amorphous In-Ga-Zn oxide (In:Ga:Zn = 2:1:1), O atom (neighbours Zn at 1.90 Å (which has 3 O), Zn at 2.01 Å (4 O), In at 2.11 Å (4 O), In at 2.33 Å (6 O); 2.67 Å from the defect) at an O vacancy (charge +1; the missing O was bonded to 2 In and 2 Zn; nearest metals In at 2.1 Å, Zn at 2.2 Å, In at 2.3 Å, Zn at 2.5 Å and Zn at 3.5 Å) | DFT (r2SCAN) (remark: not checked against measurements; a learned potential made the glass; it may ionize in a larger cell; this form is never the stable one in HSE06) | one-third of the trace of the ¹⁷O hyperfine tensor: -77.0 MHz | ¹⁷O hyperfine coupling A_xx (smallest-magnitude principal value): -67.0 MHz | principal value of A(¹⁷O) with the second-largest magnitude: -67.0 MHz | largest-magnitude principal value of the ¹⁷O hyperfine tensor: -96.0 MHz
reaction of H₂O with GeH(OH)(SiH₃)₂ in water to give H₂ and Ge(OH)₂(SiH₃)₂, non-ionized species at 1 mol·L⁻¹ in pure water, solvent not modeled explicitly | PBE0-D3(BJ)/SMD//B3LYP-D4 (remark: checked against only a few measurements) | Gibbs free energy of reaction at 25 °C: -8.3 kJ mol⁻¹
O interstitial in an amorphous In-Ga mixed oxide (In:Ga = 3:1 by moles of metal), at a site where it relaxes in charge state 0 to a peroxide ion, with O–In bonds of 2.23 and 2.24 Å on one O and 2.07 and 2.17 Å on the other | DD-PBE0 (remark: a learned potential made the glass; not checked against measurements, and a related check on crystals missed; a single hole may be bound too weakly; one site in one model) | effective two-electron correlation energy (U_eff): -1.19 eV
amorphous Ga-Zn oxide (Ga:Zn = 5:1), O atom (bonded to 2 Ga and 1 Zn; 3.27 Å from the defect) at an O vacancy holding one H (charge +1; as H on metal; the missing O was bonded to 3 Ga; nearest metals Ga at 1.7 Å, Ga at 1.8 Å, Ga at 2.2 Å, Ga at 3.5 Å and Ga at 3.5 Å) | DFT (r2SCAN) (remark: such values missed their lab check; a learned potential made the glass) | C_Q(¹⁷O): 4.16 MHz | asymmetry parameter η of the electric field gradient tensor: 0.39
N dangling bond (back-bonded to two Si atoms) with added H near the Si₂N₂O/Si(001) interface, within non-crystalline Si₂N₂O, 0.4 Å from interface no. 1 | HISS (remark: one site in one model; shallow levels aren't counted; a lower structure may be missing) | stable defect charge state q from VBM to CBM of Si: 0.00 e
otherwise H-terminated Si(110), band of the torsion of SiH bonded to Ge (mixed with the bend of H bonded to two Si; one mode per cell) at the reacting site after the step SiH2Cl* → SiH* + HCl(g) (at two bonded surface atoms (Ge-SiH2Cl and Ge-H)), cell area 1.3 nm² | r2SCAN+rVV10 (remark: the product may have lower forms) | band composition (share of the assigned motion): 48 %
surface-hydroxylated (0001) α-Al₂O₃ (areal density of bridging OH = 15.3 nm⁻²), Cl atom (bonded to Al; accepting 2 H bonds from O; one of 3 alike) of intact adsorbed AlCl3, surface concentration Γ = 0.73 nm⁻² | r2SCAN+rVV10 | d(Cl–Al): 2.14 Å | d_min(H···A) for H-bonds accepted from O: 2.37 Å | height z (z = 0 at the top heavy atom of the adsorbate-free surface): 2.8 Å
Cu (Fm-3m, cubic), Mo_Cu–S_Cu defect pair, supercell, N_sites = 108 | DFT (r2SCAN) | Mo–S distance in the lowest-energy configuration found: 2.38 Å
a free-standing (100) film of 6 cation layers cut from polar orthorhombic (Pca21) ZrO2, polar axis c, at +3% biaxial strain, bare | LDA on r2SCAN+rVV10 geometries (remark: not checked against measurements) | ΔE_bulk of the parent crystal at the same strain vs. the strain-free m-phase (P21/c): 169.5 meV per cation
the gas-phase dissociative ionization e⁻ + W(NO) → W + NO⁺ + 2 e⁻ | r2SCAN-D4//ωB97X-D3(BJ) (remark: not checked against measurements; a ground state's spin is unsure) | reaction threshold energy from thermochemistry at 0 K: 12.94 eV
OH-terminated wz-CoO(0001), 5.7 bridge-bonded OH per nm², a model for cobalt's native oxide, inhibitor layer of butanethiol (bound by BuSH + OH* → C4H9S* + H2O), 1.40 nm² supercell | optB88-vdW//r2SCAN+rVV10 (remark: r2SCAN+rVV10 missed its lab check on layers' densities and losses; this method nearly closes the oxide's gap) | saturation coverage θ_sat (filled until no sites remain or further molecules gain over 1.0 eV less than the first): 5.7 molecules per nm²
free-standing HfO₂ slab (parent phase: monoclinic P21/c, orientation: (-101), cation layers: 3), pristine surface | r2SCAN+rVV10 (remark: this method missed its lab check; the film left that phase as it relaxed, and what it became depends on the search) | Δd_1,2/d_bulk (cation layers counted from the surface, average of both surfaces): -15.4 %
MoCl₅ + SiH(CH₃)₃ → MoHCl₄ + SiCl(CH₃)₃ (gas-phase ligand exchange) | CCSD(T)//ωB97X-D3(BJ) (remark: not checked against measurements) | Δ_rH(298 K): -56.8 kJ mol⁻¹
solid Ga2(C7H10NO)2(Me)4 (C7H10NO has SMILES [O-]N=C1CC2CCC1C2), molecular crystal, space group C2/c, 2 formula units per primitive cell | rev-vdW-DF2 | d_avg(Ga–O): 1.946 Å | d_avg(Ga–N): 2.050 Å | d_avg(Ga–C): 1.980 Å | shortest H···H contact between neighboring molecules: 2.08 Å | min. intermol. O-H dist.: 2.44 Å | min. intermol. C-H dist.: 2.84 Å
a shorted capacitor of polar (Pca21) Hf0.5Zr0.5O2 (001) between Ti-ended TiN(111) electrodes, 8 cation planes thick, ordered alloy, rock-salt TiN strained to fit the film, abrupt single-domain model, polarization counted from cubic fluorite, with 1 O added for each outermost cation at its top interface, polarized away from the top interface, planes counted from the interface that the polarization points away from | r2SCAN+rVV10 (remark: not checked against measurements; the film became distorted at an interface) | out-of-plane polar shift between the cation and anion sublattices at cation layer 7: 0.16 Å
gaseous SnF3(OH), name: trifluoro(hydroxo)tin | CCSD(T)//ωB97X-D3(BJ) (remark: not checked against measurements) | ionization energy without geometry relaxation: 13.27 eV | adiabatic ionization energy (AIE): 12.20 eV | VEA: 1.04 eV | adiabatic electron affinity E_ea: 1.97 eV | vertical photodetachment energy of the anion: 3.71 eV
Cl in place of one W atom 3.1 Å below the Si-terminated tetragonal WSi2(112) surface, Cl relaxes off the site | RPBE on rescaled rev-vdW-DF2 geometries (remark: the same calculation in rev-vdW-DF2 missed its lab check on pure metals) | Cl_W defect formation energy with chemical potentials fixed by gas-phase HCl minus ½ H₂ for Cl and the elemental solid for W: 5.57 eV | E_segr from a like site at 5.1 Å depth to this site (negative if exothermic): -1.02 eV
free-standing HfO₂ slab (parent phase: monoclinic P21/c, orientation: (-111), cation layers: 6), clean film with 2 Sm on the Hf sublattice and 1 O vacancy per cell (A = 44 Å²), Sm in the second-outermost cation layer | one-shot HSE06 on r2SCAN+rVV10 orbitals and geometries (remark: not checked against measurements) | solution energy (taking up bixbyite Sm2O3 and giving off monoclinic HfO2): 0.494 eV per Sm
4H-SiC (P63mc), N on C's site next to O on C's site, in its lowest form at each charge | DFT (r2SCAN) (remark: its two charges lie on unlike sites or axes; not checked against measurements) | charge-state transition level (-/+) referenced to the VBM: 2.41 eV | pressure coefficient of the energy separation from the VBM up to the (+1/-1) level: 13 meV/GPa | d[E_C − ε(+1/-1)]/dP: -10 meV/GPa
gaseous CH2F, name: fluoromethyl radical | PBE0-D3(BJ)//ωB97X-D3(BJ) (remark: not checked against measurements) | ionization energy without geometry relaxation: 9.66 eV | vertical photodetachment energy of the anion: 0.86 eV
gaseous SnMe3(vinyl), name: trimethyl(vinyl)tin | ωB97M-V without VV10//ωB97X-D3(BJ) (remark: not checked against measurements) | mean static electronic polarizability volume α′: 15.5 Å^3
gaseous AlCl(OSiMe3), name: chloro(trimethylsiloxo)aluminium | PBE0-D3(BJ)//ωB97X-D3(BJ) (remark: not checked against measurements) | ionization energy without geometry relaxation: 8.48 eV | IP_ad (cation rearranges during geometry optimization): 6.74 eV | VEA: 1.41 eV | adiabatic electron affinity E_ea: 1.94 eV | vertical photodetachment energy of the anion: 2.52 eV
Ru(0001) with 4.0 F/nm² on the terrace, etch step *RuO2F + *F → RuO2F2(g) (the Ru is an adatom, and takes F from the terrace), 1.01 nm² surface cell | r2SCAN+rVV10 (remark: a structure isn't fully relaxed) | Ru-F separation at the saddle point (bond formed in the reaction): 2.71 Å | Ru–F distance at the saddle point, shorter of two bonds broken by the reaction: 2.46 Å | Ru–F distance at the saddle point, longer of two bonds broken by the reaction: 2.92 Å | lower bound on the imaginary frequency of the transition state: 113 cm^-1
wurtzite AlN with Ca on 25% of the cation sites and Ta on 12.5% of the cation sites, stress-free, one quasi-random Al30Ca12Ta6N48 cell | r2SCAN+rVV10 (remark: the same calculation in HSE06 missed its lab check) | calculated E_gap (counting any defect levels): 2.05 eV